In5 P3 S3 [Pmm2]
functional: an estimate of the branch point (r²SCAN+rVV10)
height of the branch point above the valence-band top: 0.60 eV

cubic YH2(110)/orthorhombic Ni2Ge(001) interface
functional: r²SCAN+rVV10
work of separation: 3.36 J/m²
shortest distance across: 1.58 Å
contact potential: -2.99 eV

4H-SiC channel with an amorphous Hf0.8Al0.2O1.16N0.5 dielectric
functional: r²SCAN with hybrid band edges
remark: a learned potential made the glass; this method failed a lab check: barrier for electrons
electron barrier: 0.0600 eV

ZrS3 on MoS2
functional: r²SCAN+rVV10 with HSE06 band edges
electron barrier from the lower sheet into the upper: -0.435 eV

Sc2Sn [Pnma]
functional: r2SCAN
remark: the magnetic order is undecided
net moment: 0.04 μB/atom

NiGe/InGaP2(110)
functional: r2SCAN
interface energy: 1.05 J/m²

M-LiTa3O8(010)/hexagonal GaN(10-10) interface
functional: r²SCAN+rVV10 with HSE06 band edges
valence offset (film less substrate): -2.55 eV
conduction offset (film less substrate): -0.841 eV

mullite-type Bi2Al4O9(100)/tetragonal CuInSe2(110) interface
functional: r²SCAN+rVV10 with HSE06 band edges
valence offset (film less substrate): -2.09 eV
conduction offset (film less substrate): 1.03 eV

hexagonal SrAg5(10-10)/cubic CsPbBr3(100) interface
functional: r²SCAN+rVV10
shortest distance across: 2.76 Å
interface dipole: -0.901 eV

tetragonal BaTiO3(110)/cubic Li2Te(111) interface, coincidence cell 2
functional: r²SCAN+rVV10 with HSE06 band edges
valence offset (film less substrate): -2.51 eV
conduction offset (film less substrate): -2.14 eV

Sb(0001) bonded to ZrO2(001) (baddeleyite structure)
functional: r²SCAN+rVV10
spacing: 2.33 Å

α-BiTaO4(010)/trigonal MgBe2N2(0001) interface
functional: r²SCAN+rVV10 with HSE06 band edges
valence offset (film less substrate): -2.00 eV
conduction offset (film less substrate): -3.22 eV